Relaxed structures from a DFT study of Ni on C's site in SiC (P63mc)

They can include metastable forms and reference structures, such as a clean host or a free molecule. Learned potentials proposed many of the starting structures, and made any amorphous part.

A periodic cell (C47NiSi48, charge +1, atomic moments summing to 0.5 μB), relaxed in r2SCAN:
96
Lattice="0 0 10.0772 9.2335 5.3309 0 0 10.6619 0" pbc="T T T"
Si 4.617 2.666 0
Si 3.074 5.341 0.003
Si 6.138 5.323 0.004
Si 1.533 7.997 0.003
Si 4.617 7.987 0.005
Si 7.692 7.991 0.002
Si 6.162 10.652 0.003
Si 9.226 10.666 0.005
Si 7.679 13.315 0.004
Ni 1.245 11.379 1.385
C 1.576 2.715 1.88
C 4.628 2.671 1.887
C 3.066 5.335 1.889
C 6.121 5.336 1.888
C 1.523 7.972 1.893
C 4.606 7.991 1.893
C 7.666 7.995 1.891
C 6.15 10.647 1.889
C 3.137 10.669 1.881
C 9.224 10.655 1.893
C 7.68 13.291 1.888
Si 4.599 4.442 2.528
Si 1.534 4.465 2.527
Si 3.078 7.097 2.53
Si 6.136 7.099 2.53
Si 4.632 9.758 2.527
Si 7.685 9.778 2.53
Si 6.146 12.421 2.528
Si 9.216 12.425 2.53
Si 3.126 1.805 2.56
Si 9.202 7.231 2.581
Si 1.627 9.684 2.582
Si 7.594 15.043 2.56
C 3.071 1.773 4.429
C 1.528 4.441 4.415
C 4.601 4.436 4.418
C 7.667 4.426 4.443
C 3.066 7.102 4.42
C 6.141 7.099 4.421
C 9.213 7.107 4.432
C 1.528 9.755 4.433
C 4.61 9.764 4.415
C 7.684 9.766 4.42
C 6.143 12.427 4.418
C 9.219 12.43 4.421
Si 1.534 2.669 5.043
Si 4.616 2.664 5.05
Si 3.067 5.327 5.045
Si 9.213 5.319 5.032
Si 4.605 7.989 5.046
Si 3.079 10.655 5.043
Si 6.146 10.654 5.045
Si 9.222 10.655 5.046
Si 6.132 5.325 5.05
Si 1.526 7.973 5.055
Si 7.668 7.996 5.055
Si 7.678 13.309 5.051
C 1.531 2.667 6.925
C 4.613 2.663 6.93
C 3.068 5.33 6.93
C 6.141 5.325 6.933
C 9.226 5.327 6.922
C 1.529 7.988 6.935
C 4.607 7.99 6.931
C 7.683 7.991 6.935
C 3.075 10.654 6.925
C 6.15 10.653 6.929
C 9.224 10.656 6.931
C 7.684 13.317 6.933
Si 1.541 0.889 7.529
Si 7.678 6.214 7.543
Si 9.221 14.203 7.543
Si 6.15 3.55 7.563
Si 3.079 3.556 7.552
Si 1.529 6.212 7.565
Si 4.606 6.216 7.563
Si 3.072 8.875 7.555
Si 6.144 8.879 7.564
Si 9.222 8.883 7.555
Si 4.62 11.549 7.552
Si 7.687 11.541 7.563
C 1.584 0.914 9.409
C 3.093 3.57 9.445
C 7.673 6.215 9.448
C 4.638 11.555 9.445
C 9.22 14.199 9.449
C 6.154 3.552 9.458
C 1.532 6.221 9.459
C 4.612 6.219 9.456
C 3.076 8.873 9.451
C 6.154 8.877 9.458
C 9.222 8.889 9.451
C 7.692 11.545 9.457
Si 9.21 5.318 9.933
Si 1.546 2.726 10.033
Si 3.134 10.638 10.033
